Simulation summary

| Formula | Symmetry | System | Method | Lattice parameter along the a axis [angstrom] | Lattice constant c [angstrom] | Density [g/cm³] | Mean nearest-neighbour (NN) spacing [angstrom] |
|---|---|---|---|---|---|---|---|
| Mg₂HfGeO₆ | R3 | 46% unlike-species pairs, R3 ordering | HSE06 hybrid DFT | 5.123 | 13.81 | 6.278 | 1.949 |